* Ba2CdBi2 (space group Cmc21, no. 36), (100) facet, 5.0 Å film: HSEsol (remark: doubtful: it includes the strain energy of another functional's geometry) surface energy 0.5 J m-2
* PtSSe (space group R-3m, no. 166), freestanding sheet, 4 layers: MS1 electron affinity 5.0 eV
* TaMo2 (space group I4/mmm), Mn substituting for Mo, 1 in 18: HSE06 hybrid DFT (remark: doubtful) energy of substitution 2.2 eV
* Mg2InRu3Co6C3 (space group C2/m, no. 12): PET-OMat-S (machine-learned potential) formation energy from the elements 0.0 eV per atom
* CdZn6Se7 (space group R3m), neutral Se vacancy (site 6 of 7), 42-atom cell, from the pure elements: DFT-LDA (remark: doubtful: it includes the strain energy of another functional's geometry) formation energy 3.9 eV
* Ti12HfIn3 (space group Imm2, no. 44): DFT (PBEsol) formation energy from the elements -0.1 eV per atom
* NiAl12 (space group Im-3): rev-vdW-DF2 DOS within ~0.4 eV of E_F 0.394 states/eV per atom
* BiSbSe3 (space group Pmn21), neutral O interstitial, 40-atom cell: TASK calculated largest gap near E_F 1.512 eV, calculated HOMO-LUMO gap 1.512 eV